Within DD-r²SCAN, the Sc_Al–V_Al pair in aluminium nitride (AlN) (net magnetization 2 μB (q = +1), 3 μB (q = 0), metastable geometry for q = 0) (remark: the spin is unsure; may be a broken-symmetry spin state; the pair isn't bound at some charges) is found to have an E(0/1+) - E_VBM of 1.58 eV and an E_CBM - E(0/1+) of 5.07 eV.